PBEsol run on VWNbC3 (Imm2) finished: volume = 10 Å³/atom